Within r²SCAN, orthorhombic La5AsTe4 [Immm] is found to have a resistivity ρ at 300 K of 27.6 micro-ohm cm.